DFT results

## an O vacancy near the interface of SiO2 on Si3N4, 2.7 Å into the amorphous SiO2 from interface 1, at a site bonded to 2 Si
HSE06 results
remark: one site in one model; this method missed its lab check; includes rebonding
energy of the vertical +1 → 0 charge transition level measured from the valence band edge of amorphous Si₃N₄: 3.98 eV
relaxation energy after the vertical transition from charge +1 to 0: 2.87 eV
mass-weighted atomic displacement on charge capture or emission, ΔQ (+1/0): 13.2 amu^½ Å